Calculated properties

* vanadium aluminum carbide (P63/mmc), osmium diffusion by exchange with a vacancy, Al-site substitutional–vacancy pair, vacancy also on the Al site: RPBE on r2SCAN geometries (remark: not checked against measurements; activation energies built on it missed their lab check) migration barrier within the (001) plane 1.24 eV, highest transition-state energy among the impurity hops, referenced to the ground-state impurity–vacancy complex 1.24 eV
* gallium phosphide, Ga_P defect, charge -1, spin 1/2, about Cs symmetry, nucleus: P with 4 Ga at 2.35 to 2.37 Å, 3.97 Å from the atom with the most spin: HSE06 hybrid DFT (remark: the isotropic part lacks core polarization) smallest-magnitude principal value of the ³¹P hyperfine tensor 24.6 MHz, ³¹P hyperfine parameter A_yy (principal value of intermediate magnitude) 26.9 MHz, strongest principal phosphorus-31 hyperfine coupling 61.8 MHz
* gallium nitride, Ca_Ga-V_Ga, total magnetic moment 2 μB for q = +2 and 1 μB for q = +1: HSE06 + one-dimensional multiphonon theory (remark: the same atoms are lower as another defect; such values missed their lab check badly, and real capture can be far faster) direct nonradiative multiphonon hole capture cross section at room temperature, initial charge state +1 1.6e-17 cm², direct nonradiative multiphonon hole capture cross section at T = 150 K, initial charge state +1 3.1e-18 cm², direct nonradiative multiphonon hole capture cross section at T = 450 K, initial charge state +1 3.3e-17 cm², direct multiphonon rate coefficient for hole capture at room temperature into the defect with initial charge q = +1 1.6e-10 cm³/s, E_a(σ_p) near 300 K, q = +1 before capture 0.05 eV
* N2H4* → 2 NH2* on CH2CHCH2-precovered Rh(211) (2.8 CH2CHCH2/nm²), lateral cell area: 1.07 nm²: harmonic transition-state theory on rev-vdW-DF2 (remark: this method missed its lab check on clean surfaces' barriers) log10 k_f(200 °C) in s⁻¹ 9.1, log10 k_f(300 °C) in s⁻¹ 9.8, log10 k_f(400 °C) in s⁻¹ 10.3, log10 of the backward rate constant in site⁻¹ s⁻¹ at 300 °C and unit coverages -5.2
* W-O bond breaking by F⁻(aq) in WO3 modeled as a WO2(OH)-OWO2OH cluster, 2 additional explicit water molecules, 1 M etchant, pathway in which the metal first binds the incoming group: ωB97M-V/SMD//B3LYP-D4 (remark: this method missed its lab check; the change with temperature is unreliable; the metal has fewer neighbors than in many solids, so may react far more easily than its film; the metal may hold too few waters; ωB97M-V's barriers on metals are below measured ones; forms with a further bridge, which can be much lower, were left out) Δ‡G at 80 °C (greatest increase from the reactants or any preceding local minimum) 38.4 kJ mol⁻¹, per-bond log10 TST rate (rate in s⁻¹) for 1 M etchant at T = 80 °C 7.2
* dissociation of adsorbed Pt(CO) into adsorbed Pt and adsorbed CO on Si-terminated PtSi(011) (axes b < a < c) precovered with 15.8 Si atoms/nm², lateral cell area: 1.58 nm²: RPBE//rev-vdW-DF2 (remark: this method puts whole depositions too far uphill; the surface itself rearranges; the search may have missed a lower arrangement of the layer) ΔE_rxn (species adsorbed separately) 0.98 eV
* tantalum (P42/mnm), interstitial boron diffusion: r2SCAN+rVV10 on rescaled r2SCAN geometries (remark: the same calculation in r2SCAN missed its lab check on diffusivities) migration energy for three-dimensional diffusion excluding zero-point energy 1.12 eV, migration energy E_m for three-dimensional diffusion including r2SCAN ZPE 1.09 eV
* β-Ga2O3 (C2/m), Li on Ga's site next to Ti on Ga's site, charge +1, spin 1, on the Ga site with 4 O at a mean 1.84 Å and the Ga site with 6 O at a mean 2.00 Å, about C1 symmetry, nucleus: O with 2 Ga at 1.89 to 2.01 Å and 1 Li at 1.95 Å, 3.06 Å from the atom with the most spin: PBEsol on HSE06 geometries Fermi contact hyperfine coupling a_iso of ¹⁷O -17.3 MHz, A_dip(¹⁷O) (A∥ = A_iso + 2A_dip) -46.8 MHz, ¹⁷O NQCC -7.65 MHz, Voronoi atomic spin population ρ 0.617 electrons
* α-quartz SiO2(10-10) with 7.6 vicinal silanols per nm², etch step (*O)3Si(OH) + HF(g) + H2O(g) → (*O)2SiF(OH) + *OH + H2O(g) (HF breaking the Si-O back bond, with H2O as the proton's relay), 1.31 nm² cell: rev-vdW-DF2//r2SCAN+rVV10 (remark: not checked against measurements) coadsorption energy E_coads of both reactant molecules (negative = bound) -1.35 eV, reaction energy from separated reactants to separated products 0.38 eV, net energy change from separated reactants to separated products at the best site located -0.36 eV, relative energy of the adsorbed product state (separated reactants = 0) -0.07 eV
* silicon, Al_Si-C_i, N↑ − N↓ equivalent to 0 μB at q = +1 and 1 μB at q = 0, higher-lying local minimum at q = +1: HSE06 hybrid DFT (remark: the same atoms are lower as another defect; one charge would lose its carrier to a band; such values missed their lab check) relaxation energy in charge state +1, from the equilibrium geometry of charge state 0 0.07 eV, electron–phonon coupling strength (Huang–Rhys factor) in charge state +1, from the geometry of charge state 0 3.9, effective phonon energy ħΩ in charge state +1, along the +1/0 configuration coordinate 18 meV, relaxation energy in charge state 0, from the equilibrium geometry of charge state +1 0.09 eV, electron–phonon coupling strength (Huang–Rhys factor) in charge state 0, from the geometry of charge state +1 4.5, effective phonon energy ħΩ in charge state 0, along the +1/0 configuration coordinate 20 meV
* single Y impurity atom in fluorosilicate glass (FSG) (SiOF) with 7% F, charge state q = 0, lowest-energy site per supercell, averaged over supercells: r2SCAN meta-GGA (remark: this method missed its lab check; the glass is a bond-switching model; charge or spin leaves the guest in some cells) distance between Y and the closest atom 2.03 Å
* isolated Ca atom on defective free-standing ML 1H-WSe2 (one V_Se, upper Se sublayer), relaxed adsorption geometry, approach from above, periodic sheet of 80 atoms: HSE06+rVV10 on r2SCAN+rVV10 geometries ε_HOMO relative to E_vac on the atom's side -4.62 eV, ε_LUMO relative to E_vac on the atom's side -3.36 eV
* Al(acac)(CH3)2(ads) → Al(CH3)2(ads) + acac(ads) on Mo(321), acac: acetylacetonate: RPBE//rev-vdW-DF2 (remark: the top lies below the separated reactants or products) E_a from the adsorbed reactant 0.00 eV, apparent activation energy relative to the gas-phase reactant -1.45 eV
* In-Ga-Zn oxide (amorphous, 2:1:1 metal atomic ratio), O atom (of those within 4 Å) whose 1s level changes most at an O vacancy (charge 0): r2SCAN with half a core hole (remark: such values missed their lab check; a learned potential made the glass; some sites may ionize in a larger cell; some sites include a lasting rearrangement of the glass) shift of the O K-edge absorption centroid relative to the same atom without the defect, mean over the 3 sites bonded to 4 In -0.18 eV, average defect-induced shift in the spectral centroid of the O K edge, same atom with and without the defect, for the 3 absorbing sites bonded to 1 In, 1 Ga and 2 Zn -0.08 eV
* bare Al(111) surface, ordered monolayer of the thiol C11H24OS (R-SH → RS* + ½ H2, R = 11-hydroxyundecyl), 4.15 molecules/nm², 2 per cell: rev-vdW-DF2 (remark: not checked against measurements) work function Φ of the uncoated substrate 4.23 eV
* reaction Ru(Me-amd)2(CO)2* + H* → Ru(Me-amd)(CO)2* + HMe-amd* on Al/Ru-terminated RuAl(110), HMe-amd: N,N'-dimethylacetamidine, Me-amd: N,N'-dimethylacetamidinate: harmonic transition-state theory on rev-vdW-DF2 (remark: this method missed its lab check on barriers; only an estimate, as no saddle converged) log10 of the forward reaction rate per site in s⁻¹ at unit coverages and 200 °C 3.2, log10 of the forward reaction rate per site in s⁻¹ at unit coverages and 300 °C 5.2, log10 of the forward reaction rate per site in s⁻¹ at unit coverages and 400 °C 6.7, log10 of the backward rate constant in site⁻¹ s⁻¹ at 300 °C and unit coverages 2.1